Calculated properties

cyclo[C(CH2CH3)CH2CH2CH2CH]_ads → cyclo[C(CH2CH3)CH2CH2CHCH]_ads + H_ads at the ruthenium (0001) surface was studied in harmonic transition-state theory on optB88-vdW//rev-vdW-DF2 (remark: the same calculation in rev-vdW-DF2 missed its lab check on barriers), where its log10 of the forward rate constant in s⁻¹ (200 °C) equals 11.0, its log10 of the forward rate constant in s⁻¹ (300 °C) equals 11.4, its log10 of the forward rate constant in s⁻¹ (400 °C) equals 11.6, its log10 of the backward rate constant in s⁻¹ (300 °C, per site at unit coverages) equals 7.0 and its log10 of the reaction probability per collision from the gas (300 °C) equals 0.0.
the asymmetric 35.4° grain boundary (1 -4 1)/(-11 -4 5) (Σ27) in fcc Ag was studied in RPBE (remark: not checked against measurements), where its grain boundary energy equals 0.47 J/m².
Within r²SCAN+rVV10, the reaction O-H* + SiMe3(OEt) → O-SiMe2(OEt)* + CH4 (first ligand exchange) on α-cristobalite SiO2(101) with 4.9 single silanols per nm² (1.63 nm² cell) is found to have a zero-point correction to the activation barrier (from the adsorbed state) of -0.10 eV, a zero-point correction to the transition-state energy (relative to the separated reactants) of -0.08 eV, a zero-point correction to the adsorption energy before reaction of 0.02 eV and a zero-point correction to the reaction energy (from the separated reactants to the separated products) of -0.04 eV.
Within LDA, polar orthorhombic HfO2 whose cation sites are 12.5% La and 6.25% Ce, with 3.12% of the O sites vacant to compensate (fully relaxed Hf26La4Ce2O62 supercell, one special quasi-random structure) (remark: not checked against measurements; the polar phase is strongly distorted) is found to have a lattice constant a of 5.208 Å, a lattice constant b of 5.105 Å and a lattice constant c of 5.107 Å.
Within r2SCAN, wurtzite Al0.67Sc0.33N with B on 16.7% of the cation sites ((0001) film at +2% biaxial strain, one quasi-random Al24Sc16B8N48 cell) (remark: the same calculation in r2SCAN+rVV10 missed its lab check) is found to have an optical permittivity perpendicular to c of 5.27 and an optical permittivity along c of 5.42.
The etch step (*C)3SiH + Br(g) → (*C)3Si• + HBr(g) (Br• taking H) on 4H-SiC(0001):H (1 H per top Si) (0.98 nm² supercell) was studied in HSE06-D3(BJ)//r²SCAN+rVV10 with a CCSD(T) cluster correction (remark: this method missed its lab check on barriers; no saddle was found; on the hexagonally stacked one of this polytype's two terraces; semilocal DFT tends to lower or remove radicals' barriers), where its activation barrier (from the adsorbed state) equals 0.46 eV.
Within PBEsol, Mg-doped wurtzite ZnO with Mg on 33.3% of cation sites (fully relaxed Zn32Mg16O48 supercell, one special quasi-random structure) (remark: not checked against measurements) is found to have a static permittivity perpendicular to c (at fixed strain) of 7.99 and a static permittivity along c (at fixed strain) of 9.02.
An O atom (bonded to 2 Ga and 1 Zn; 2.87 Å from the defect) at an O vacancy holding one H (charge +1; as H on metal; the missing O was bonded to 2 In and 1 Ga; nearest metals Ga at 1.6 Å, In at 2.1 Å, In at 2.9 Å, In at 3.1 Å and Ga at 3.2 Å) in amorphous In-Ga-Zn oxide (In:Ga:Zn = 4:2:3) was studied in r2SCAN (remark: not checked against measurements; a learned potential made the glass; without the cell's charged background, about 0.2 eV higher per unit of positive charge; with the core hole its sign may differ), where its initial-state O 1s binding-energy shift (relative to its element's mean in the defect-free film) equals -0.13 eV and its initial-state O 1s binding-energy shift (relative to the same atom without the defect) equals -0.01 eV.
Within RPBE on r²SCAN+rVV10 geometries, In/1H-WSe2 free-standing monolayer with a four-Se vacancy cluster made of two adjacent empty columns (one In atom) (remark: not checked against measurements; the highest hop lies on one face, not in the crossing; leaving the opening costs more) is found to have a barrier to pass through the sheet from where it lands of 1.02 eV.
Within PBEsol, t-phase ZrO2 (space group P42/nmc) with 6.25 cation% La and 6.25 cation% Nb (in-plane lattice fixed to the polar phase's (001) plane at 0% biaxial strain, most stable orientation of this phase, one Zr28La2Nb2O64 special quasirandom structure) (remark: not checked against measurements) is found to have a shortest edge of the pseudocubic cell of 5.086 Å, a middle edge of the pseudocubic cell of 5.103 Å and a longest edge of the pseudocubic cell of 5.278 Å.
an isolated Ti⁰–Te⁰ atom pair (energies in the center-of-mass system, collision at zero impact parameter, lowest state found) was studied in scalar-relativistic MP2 (remark: not checked against measurements), where its distance of closest approach (at 1 eV) equals 1.900 Å, its distance of closest approach (at 3 eV) equals 1.825 Å, its distance of closest approach (at 10 eV) equals 1.658 Å, its distance of closest approach (at 100 eV) equals 1.137 Å, its distance of closest approach (at 300 eV) equals 0.862 Å and its distance of closest approach (at 1000 eV) equals 0.611 Å.
A Zn atom (bonded to 5 O; 3.60 Å from the defect) at an O vacancy holding one H (charge -1; as H on metal; the missing O was bonded to 3 In and 1 Ga; nearest metals Ga at 1.5 Å, Zn at 1.9 Å, Ga at 2.2 Å, Zn at 3.2 Å and Ga at 3.3 Å) in InGaZnO4 with an amorphous structure was studied in HSE06 on r²SCAN geometries (remark: such values missed their lab check; a learned potential made the glass; metals trap two of the electrons, and in HSE06 such forms are almost never as stable as charge +1), where its quadrupole coupling C_Q of ⁶⁷Zn equals 17.8 MHz.
Within r²SCAN+rVV10, the reaction SiMe2(nBu)(NMe2) → SiMe2(nBu)* + NMe2* (SiMe2(nBu)(NMe2) = butyl(dimethylamino)dimethylsilane) on non-crystalline Al2O3 with 7.2 surface OH groups per square nanometer (2.22 nm² surface unit cell) (remark: one patch of a glass that a learned potential made; the slab has a lower form) is found to have a length of the new Si-O bond in the product of 1.79 Å and a length of the new N-Al bond in the product of 1.82 Å.
Within HSE06, Al_Ga–N_i in hexagonal gallium(III) nitride (charge state +1, S = 1, approximately Cs symmetry) is found to have a net spin on all the Al atoms of 0.04 electrons, a net spin on all the Ga atoms of 0.11 electrons and a net spin on all the N atoms of 1.85 electrons.
wurtzite GaN with Be on 4.17% of the cation sites and Ti on 4.17% of the cation sites (stress-free, one quasi-random Ga44Be2Ti2N48 cell) was studied in HSE06 (remark: not checked against measurements), where its electromechanical coupling kt² equals 1.5 %.
A Zn atom (neighbours O at 1.87, 1.93 and 1.93 Å; nearest metal Ga at 3.13 Å; 2.02 Å from the defect) at an O vacancy holding two H (charge +1; as H2; the missing O was bonded to 1 In, 1 Ga and 1 Zn; nearest metals Ga at 2.0 Å, Zn at 2.0 Å, In at 2.9 Å, Ga at 3.1 Å and Ga at 3.2 Å) in amorphous indium gallium zinc oxide with an atomic ratio of In:Ga:Zn = 1:2:1 was studied in HSE06 on r²SCAN geometries (remark: a learned potential made the glass; this form is never the stable one in HSE06), where its net s spin on the atom (in its PAW sphere) equals 0.019 electrons, its net p spin on the atom (in its PAW sphere) equals 0.027 electrons and its net d spin on the atom (in its PAW sphere) equals 0.010 electrons.
Within r2SCAN, an O atom (bonded to 3 In and 1 Ga; 3.62 Å from the defect) at interstitial H (charge -1; as a hydroxyl; nearest metals In at 2.5 Å, Zn at 2.7 Å, In at 2.7 Å, In at 2.8 Å and Zn at 3.1 Å) in amorphous indium gallium zinc oxide with an atomic ratio of In:Ga:Zn = 3:1:1 (remark: such values missed their lab check; a learned potential made the glass; it may ionize in a larger cell; metals trap two of the electrons, and in HSE06 such forms are almost never as stable as charge +1) is found to have a quadrupole coupling C_Q of ¹⁷O of -3.60 MHz and a field-gradient asymmetry η of 0.64.
Within B2GP-PLYP-D3(BJ)//ωB97X-D3(BJ), the gas-phase ion-pair formation e⁻ + SeMe(SH) → Se(SH)⁻ + CH3⁺ + e⁻ (remark: not checked against measurements) is found to have a thermochemical threshold energy at 0 K of 10.19 eV.
Within r2SCAN, the N_O defect in a-In-Ga-Zn-O with a cation ratio of In:Ga:Zn = 5:1:3 (oxygen position formerly bound to gallium (1.85 Å) and zinc (1.94, 1.95 Å), electron chemical potential at the CBM, atomic references ½N2 and ½O2) (remark: a learned potential made the glass; not checked against measurements, and a related check on crystals missed; one site in one model) is found to have a formation energy (charge +1) of 4.96 eV and a formation energy (charge -1) of 3.79 eV.
Within r²SCAN+rVV10//rev-vdW-DF2, the surface reaction SiH3OH_ads → SiH3_ads + OH_ads on Mo5Si3(110), Si termination (remark: not checked against measurements) is found to have a reaction energy (each species adsorbed separately) of -0.27 eV.
polar orthorhombic (Pca21) HfO2 with N on 6.25% of the anion sites and compensating vacancies on 3.12% of the O sites (stress-free, Hf32O58N4 cell) was studied in r2SCAN (remark: not checked against measurements), where its mean optical permittivity equals 4.88.
the elementary step CH2C(O)CC(C)O* + * → CH2C(C)O* + CCO* on Mo(110) was studied in RPBE//rev-vdW-DF2, where its activation barrier from the adsorbed reactant equals 0.30 eV.
transition state 3 of the B(OH)2-NHSiH3 + OH⁻ reaction in water (B–N scission pathway, cluster model of SiBN) (3 further explicit waters, etchant at 1 mol/L, associative path; at this point: B-N breaks) was studied in ωB97M-V/SMD//B3LYP-D4, where its B-N Wiberg bond order (bond to the leaving group) equals 0.29, its intrinsic atomic orbital charge on the central B equals 0.89 e and its intrinsic atomic orbital charge on the leaving N equals -0.94 e.
Within transition-state theory with Eckart tunneling on r²SCAN-D4//ωB97X-D3(BJ), SiH2Cl2 + SiF2 → SiHCl2SiHF2 (insertion, gas phase) (remark: the same calculation in ωB97M-V missed its lab check on rates; may be far slower at low pressure) is found to have a log10 of the rate constant in cm³ molecule⁻¹ s⁻¹ (100 °C, high-pressure limit) of -25.7, a log10 of the rate constant in cm³ molecule⁻¹ s⁻¹ (200 °C, high-pressure limit) of -23.3, a log10 of the rate constant in cm³ molecule⁻¹ s⁻¹ (300 °C, high-pressure limit) of -21.7 and a log10 of the rate constant in cm³ molecule⁻¹ s⁻¹ (400 °C, high-pressure limit) of -20.5.